Simulation summary

r2SCAN+D3(BJ) gives a 2D slab of ordered Sn0.5Ge0.5S0.75Se1.25 in Pm (1L nanosheet) a cleavage energy of 0.30 J m⁻².